DFT results

ordered PtSe0.25S1.75, two-dimensional structure, ε_biax = +0.5% in plane; r2SCAN meta-GGA (remark: doubtful); electron affinity: 4.71 eV
GaIn4AlSe6, two-dimensional structure; DFT (PBE) (remark: doubtful); electron affinity: 4.34 eV
CaH2O2, two-dimensional structure, in the unit cell of CdH2O2; HSE06 hybrid DFT; electron affinity: 0.85 eV
ordered MoS0.5Se1.5, two-dimensional structure, uniaxial Δa/a0 = +2%, with a the shortest lattice vector; HSE06 hybrid DFT (remark: doubtful); electron affinity: 3.85 eV
Zn2PCl, two-dimensional structure; DFT (PBE) (remark: doubtful); electron affinity: 3.68 eV
SnGeS2Se2, sheet; r2SCAN meta-GGA (remark: doubtful); electron affinity: 5.40 eV
CrGaS2Cl2, sheet; DFT (PBEsol) (remark: doubtful); electron affinity: 5.72 eV
BN, two-dimensional structure, ε_biax = +0.75% in plane; MS2; electron affinity: 0.98 eV
PtSnSe4, two-dimensional structure; DFT (PBEsol); electron affinity: 4.64 eV
SnZrSe4, two-dimensional structure, ε_biax = +0.75% in plane; HSE06 hybrid DFT; electron affinity: 6.07 eV
SnZrS4, two-dimensional structure; DFT (PBE); electron affinity: 6.28 eV
WPBr, two-dimensional structure; r2SCAN meta-GGA (remark: doubtful); electron affinity: 5.72 eV
PbSe, sheet; HSE06 hybrid DFT; electron affinity: 2.95 eV
SnPbCl4, two-dimensional structure, uniaxially strained by +4% along a shortest lattice vector, transverse dimensions unchanged; DFT (PBE); electron affinity: 4.40 eV
BiSbN2F2, two-dimensional structure; HSE06+D3(BJ); electron affinity: 4.25 eV
ordered TlCl0.5I0.5, two-dimensional structure, ε_biax = +1.5% in plane; DFT (PBE) (remark: doubtful); electron affinity: 2.85 eV